Simulation summary

Q: What does PET-OMat-S+D3(BJ) (machine-learned potential) give for Na2LiSb (Fm-3m)?
A: The cell volume per atom is 23.0 Å³ per atom.

Q: What does PBEsol+D3 give for Ca₂PF (#59)?
A: The cell volume per atom is 20.4 Å³ per atom.